{"formula": "hexagonal Cr6Ga2Al3", "sg": "P63mc, No. 186", "xc": "PBE", "highest spin moment of any atom [Bohr magnetons]": 2.300}
{"formula": "cubic TiLi2Al", "sg": "Fm-3m, No. 225", "xc": "SevenNet-l3i5 (machine-learned potential)", "formation energy per atom [eV per atom]": 0.1}
{"formula": "orthorhombic AlTaO4 (aluminum orthotantalate)", "sg": "Cmmm, No. 65", "xc": "HSE06@PBE", "theoretical minimum vertical band gap [eV]": 3.743}
{"formula": "B1 aluminium nitride", "case": "+1.6% equibiaxial strain in (111), other strain components zero", "xc": "PBE+D2", "softest optical mode frequency at q = 0 (negative if unstable) [cm⁻¹]": 418.3}